Crystal & Space group & Method & V/N [Å^3/atom] \\
\hline
Pd2Te & I4/mmm & r2SCAN+rVV10 & 17.6 \\